Calculated properties

| Crystal | Case | Theory | Height h of Mo above the top atoms of the bare surface [Å] | Distance of Mo from the ideal lattice position [Å] | Mo–Si nearest-neighbour distance [Å] | Mo–Ti nearest-neighbour distance [Å] | AIM atomic charge q_Mo [e] | Δr_max (host atoms) [Å] |
|---|---|---|---|---|---|---|---|---|
| Mo in place of one Ti atom 0.4 Å below the Si/Ti-terminated TiSi(210) surface | axes b < c < a | rev-vdW-DF2 | -0.61 | 0.19 | 2.41 | 2.76 | 0.05 | 0.09 |